DFT results

Crystal; Case; Method; Remark; La dissolution energy from hexagonal-phase La2O3, with monoclinic HfO2 as by-product [eV per La]; Doping-induced change in the vacuum level difference (dopant-side surface minus opposite surface) [eV]
vacuum-separated HfO2 (-111) slab containing 6 cation layers and constructed from the monoclinic structure (space group P21/c); clean surfaces, 2 La substituting for Hf and 1 O vacancy per 44 Å² cell, dopants in the subsurface (second) cation layer; PBEsol on r²SCAN+rVV10 geometries; not checked against measurements; 0.757; -0.76